Within LAK on r²SCAN geometries, a Ga atom (bonded to 4 O; 3.94 Å from the defect) at an O vacancy holding one H (charge -1; as H on metal; the missing O was bonded to 2 In and 2 Zn; nearest metals In at 1.5 Å, In at 2.1 Å, Zn at 2.5 Å, Zn at 2.6 Å and Ga at 3.9 Å) in reduced-density amorphous InGaZnO4 (ρ = 5.24 g cm⁻³) (remark: such values missed their lab check; a learned potential made the glass; metals trap two of the electrons, and in HSE06 such forms are almost never as stable as charge +1) is found to have a gallium-71 quadrupolar coupling C_Q of 11.4 MHz.